Simulation summary

The band of the Si-O stretch of OH bonded to Si (the higher in wavenumber of 2 such; one mode per cell) at the reacting site after the step O-SiMe3* + SiH2(NEt2)2 → O-SiH2(NEt2)* + SiMe3(NEt2) (earlier: SiMe3(NMe2) binds at O-H and loses NMe2 as HNMe2) on α-cristobalite SiO2(101) with 4.9 single silanols per nm² (1.6 nm² cell) was studied in rev-vdW-DF2 (remark: such values missed their lab check in r2SCAN+rVV10; the product may have lower forms), where its harmonic wavenumber equals 936 cm-1.